Task: estimate the r²SCAN result for interstitial C paired with interstitial H in Cu [Fm-3m] (108-site cell, pair separation 5.08 Å, no common host neighbours, C with 6 and H with 6 Cu neighbours) (remark: not checked against measurements).
Answer: binding energy (positive if they attract) -0.003 eV